First-principles data

Q: What does r²SCAN give for W2Ti2CuAl3 [P4mm, no. 99]?
A: The density ρ is 8.355 g/cm³, the mean nearest-neighbour (NN) spacing is 2.680 angstrom, the unit-cell parameter a is 3.789 angstrom, the c lattice constant is 8.415 angstrom and the average Ti-site bond length (12 nearest neighbors) is 2.790 angstrom.

Task: estimate the HSE result for Rb2TlRhF6 [Fm-3m, no. 225].
Answer: density ρ 5.075 g/cm³, mean nearest-neighbour (NN) spacing 2.299 angstrom, unit-cell parameter a 9.186 angstrom and average Tl-site bond length (6 nearest neighbors) 2.615 angstrom

Task: estimate the r²SCAN result for AgInSnS4 [I-4, no. 82].
Answer: density ρ 4.362 g/cm³, mean nearest-neighbour (NN) spacing 2.447 angstrom, unit-cell parameter a 5.731 angstrom, c lattice constant 10.88 angstrom and average S-site bond length (3 nearest neighbors) 2.488 angstrom
In the lab, AgInSnS4 (spinel, Fd-3m) shows a density of 4.923 g/cm³ (X-ray density).

Q: What does r²SCAN give for CsNa2Sc3Se6 [Cm, no. 8]?
A: The density ρ is 4.175 g/cm³, the mean nearest-neighbour (NN) spacing is 2.812 angstrom, the unit-cell parameter a is 6.889 angstrom, the lattice parameter b is 11.92 angstrom, the c lattice constant is 7.967 angstrom and the conventional unit cell angle β is 106.7 °.

Q: What does r²SCAN give for MgLa2SiO6 [R-3, no. 148]?
A: The density ρ is 6.399 g/cm³, the mean nearest-neighbour (NN) spacing is 1.961 angstrom, the unit-cell parameter a is 5.399 angstrom, the c lattice constant is 13.14 angstrom and the average La-site bond length (3 nearest neighbors) is 2.504 angstrom.

Task: estimate the r²SCAN result for TlCu3S2 [P-3m1, no. 164].
Answer: density ρ 5.503 g/cm³, mean nearest-neighbour (NN) spacing 2.355 angstrom, unit-cell parameter a 5.212 angstrom, c lattice constant 5.890 angstrom and average Tl-site bond length (6 nearest neighbors) 3.315 angstrom

Task: estimate the r²SCAN result for Zr2Pt2PbSi [R3m].
Answer: density ρ 10.77 g/cm³, mean nearest-neighbour (NN) spacing 2.633 angstrom, unit-cell parameter a 4.435 angstrom, c lattice constant 21.95 angstrom and average Pb-site bond length (4 nearest neighbors) 2.796 angstrom

Task: estimate the HSE result for LiCu2VS4 [P-42m, no. 111].
Answer: density ρ 2.943 g/cm³, mean nearest-neighbour (NN) spacing 2.238 angstrom, unit-cell parameter a 5.429 angstrom, c lattice constant 5.995 angstrom and mean separation ⟨d⟩ between sulfur and its 4 closest neighbors 2.311 angstrom

Q: What does r²SCAN give for YZn3Ni2 [Cmmm]?
A: The density ρ is 7.389 g/cm³, the mean nearest-neighbour (NN) spacing is 2.535 angstrom, the unit-cell parameter a is 5.112 angstrom, the lattice parameter b is 8.907 angstrom, the c lattice constant is 3.972 angstrom and the average Ni-site bond length (8 nearest neighbors) is 2.505 angstrom.

Q: What does r²SCAN give for Au6AgPd [Cmmm, no. 65]?
A: The density ρ is 16.93 g/cm³, the mean nearest-neighbour (NN) spacing is 2.876 angstrom, the unit-cell parameter a is 5.776 angstrom, the lattice parameter b is 8.214 angstrom, the c lattice constant is 5.774 angstrom and the average Pd-site bond length (12 nearest neighbors) is 2.890 angstrom.

Q: What does r2SCAN+D3(BJ) give for Bi3AsSe3Te3 [R3m, no. 160]?
A: The density ρ is 7.292 g/cm³, the mean nearest-neighbour (NN) spacing is 2.928 angstrom, the unit-cell parameter a is 4.180 angstrom, the c lattice constant is 59.67 angstrom and the average As-site bond length (6 nearest neighbors) is 2.936 angstrom.

Q: What does r²SCAN give for ZnBi2TiO6 [R3, no. 146]?
A: The density ρ is 8.153 g/cm³, the mean nearest-neighbour (NN) spacing is 2.003 angstrom, the unit-cell parameter a is 5.616 angstrom, the c lattice constant is 14.03 angstrom and the average Ti-site bond length (6 nearest neighbors) is 1.992 angstrom.

Q: What does r²SCAN give for Mg3NbIr4 [P4/mmm, no. 123]?
A: The density ρ is 12.92 g/cm³, the mean nearest-neighbour (NN) spacing is 2.687 angstrom, the unit-cell parameter a is 4.389 angstrom, the c lattice constant is 6.236 angstrom and the average Nb-site bond length (8 nearest neighbors) is 2.683 angstrom.

Q: What does r²SCAN give for K2TeBr3Cl3 [Cm]?
A: The density ρ is 3.158 g/cm³, the mean nearest-neighbour (NN) spacing is 2.754 angstrom, the lattice parameter b is 10.69 angstrom, the c lattice constant is 7.368 angstrom, the conventional unit cell angle β is 134.6 ° and the average K-site bond length (12 nearest neighbors) is 3.736 angstrom.

Task: estimate the GGA-PBEsol result for SnGeS2Se2 [C2].
Answer: density ρ 4.676 g/cm³, mean nearest-neighbour (NN) spacing 2.363 angstrom, unit-cell parameter a 7.456 angstrom, lattice parameter b 8.895 angstrom, c lattice constant 4.891 angstrom and conventional unit cell angle β 115.1 °

Q: What does r²SCAN give for CuAgIn2Se2Te2 [P1, no. 1]?
A: The density ρ is 5.813 g/cm³, the mean nearest-neighbour (NN) spacing is 2.548 angstrom, the unit-cell parameter a is 6.142 angstrom, the lattice parameter b is 6.151 angstrom, the c lattice constant is 7.503 angstrom and the average In-site bond length (4 nearest neighbors) is 2.724 angstrom.

Task: estimate the r²SCAN result for ScSn2TaO6 [Amm2, no. 38].
Answer: density ρ 6.680 g/cm³, mean nearest-neighbour (NN) spacing 1.993 angstrom, unit-cell parameter a 8.012 angstrom, lattice parameter b 5.867 angstrom, c lattice constant 5.916 angstrom and average Sn-site bond length (3 nearest neighbors) 2.250 angstrom

Task: estimate the r²SCAN result for HfAuZnIn [F-43m].
Answer: density ρ 12.42 g/cm³, mean nearest-neighbour (NN) spacing 2.890 angstrom, unit-cell parameter a 6.674 angstrom and average Hf-site bond length (8 nearest neighbors) 2.890 angstrom

Task: estimate the r²SCAN result for Ta2ZrMoP4 [Pmm2, no. 25].
Answer: density ρ 8.661 g/cm³, mean nearest-neighbour (NN) spacing 2.527 angstrom, unit-cell parameter a 3.307 angstrom, lattice parameter b 6.688 angstrom, c lattice constant 5.833 angstrom and average Zr-site bond length (6 nearest neighbors) 2.609 angstrom

Task: estimate the r²SCAN result for Ti3TaN [Pm-3m, no. 221].
Answer: density ρ 7.761 g/cm³, mean nearest-neighbour (NN) spacing 2.257 angstrom, unit-cell parameter a 4.169 angstrom and average Ti-site bond length (2 nearest neighbors) 2.084 angstrom

Task: estimate the r²SCAN result for Hf3TaN4 [P4/mmm, no. 123].
Answer: density ρ 14.14 g/cm³, mean nearest-neighbour (NN) spacing 2.224 angstrom, unit-cell parameter a 3.176 angstrom, c lattice constant 8.993 angstrom and average Ta-site bond length (6 nearest neighbors) 2.248 angstrom

Task: estimate the r²SCAN result for CdNi [R-3m, no. 166].
Answer: density ρ 9.367 g/cm³, mean nearest-neighbour (NN) spacing 2.638 angstrom, unit-cell parameter a 4.989 angstrom, c lattice constant 12.67 angstrom and average Cd-site bond length (first coordination sphere) 2.927 angstrom

Q: What does r²SCAN give for W3Ta [Pm-3n, no. 223]?
A: The density ρ is 18.16 g/cm³, the mean nearest-neighbour (NN) spacing is 2.634 angstrom, the unit-cell parameter a is 5.116 angstrom and the average Ta-site bond length (12 nearest neighbors) is 2.860 angstrom.

Task: estimate the r²SCAN result for SbB3P2As2 [P3m1].
Answer: density ρ 4.791 g/cm³, mean nearest-neighbour (NN) spacing 2.079 angstrom, unit-cell parameter a 3.234 angstrom, c lattice constant 14.01 angstrom and average Sb-site bond length (4 nearest neighbors) 3.091 angstrom